First-principles data

MnGeO4 in I41md was studied in HSE06, where its mean atomic volume equals 9.2 Å3/atom.

ZrOSe in Pnma was studied in r2SCAN+rVV10, where its magnetization M equals 0.00 μB per atom.

Sn2GeO6 in P42/mnm was studied in r2SCAN+rVV10, where its calculated band gap Eg equals 1.88 eV.

NaAlTe2 in P3121 was studied in HSE06, where its calculated smallest direct gap equals 2.91 eV and its calculated band gap including spin-orbit coupling equals 2.68 eV.

Within r2SCAN, the (102) surface of Cs2Co3FeTe4 in P1 is found to have a specific surface energy of 0.25 J m⁻².

NiRuTaO6 in Cmmm was studied in r2SCAN+U, where its largest site-resolved magnetic moment equals 1.67 μB, its μ0M equals 0.00 T and its magnetic energy difference ΔE = E_other − EFM (lowest-energy other order) equals -97 meV per magnetic atom.

The (210) surface of Sr2AlRuO6 in Fm-3m was studied in r2SCAN, where its ionization potential equals 4.51 eV.

Within r2SCAN, Sr3AuPO2 in P3 is found to have a ρ of 6.02 g/cm³, a formation energy with respect to competing phases of 109 meV atom⁻¹, a cohesive energy of 4.60 eV atom⁻¹ and a total DOS at the Fermi energy of 0.04 per eV per atom.

Within diffusion Monte Carlo on cohesion (with LDA's fixed nodes, against r2SCAN), B4C (boron carbide) in Cmc21 is found to have a cohesive energy correction ΔE_coh from diffusion quantum Monte Carlo of -0.13 eV atom⁻¹.

Cs2NaAlBi2 in Ibam was studied in HSE06, where its calculated band gap Eg equals 1.08 eV.

Y2BeSi2 in Amm2 was studied in r2SCAN, where its ρ equals 4.19 g/cm³, its cohesive energy equals 5.04 eV atom⁻¹ and its total DOS at the Fermi energy equals 0.308 per eV per atom.

Within r2SCAN, Co2NbSi in Fm-3m is found to have a ΔEf of -0.36 eV atom⁻¹.

Within HSE06, LaTi6O12 in C2/m is found to have a mean atomic volume of 11.6 Å3/atom.

Within r2SCAN, Sr2Ru3O9 in I23 is found to have a mean atomic volume of 13.6 Å3/atom.

Within r2SCAN+U, MnGeBO5 in Pnnm is found to have a ρ of 4.39 g/cm³ and a formation energy with respect to competing phases of 102 meV atom⁻¹.

The (0001) surface of BiAl3Te3 in R-3m was studied in r2SCAN+rVV10, where its ionization potential equals 5.27 eV.